According to transition-state theory on r²SCAN+rVV10, WF6 adsorbed on a full inhibitor layer of (dimethylamino)trimethylsilane (bound by SiMe3(NMe2) + H* → SiC3H9* + C2H7N; 2.8 per nm²) on OH-terminated amorphous SiO2 (4.1 OH nm⁻²) (1.45 nm² supercell, gas pressure 10 Pa) (remark: not checked against measurements; one patch of a glass that a learned potential made; the slab has a lower form; with estimated vibrations) has a base-10 logarithm of the equilibrium fractional coverage of the intact adsorbate at 400 °C, without reactions of -9.9.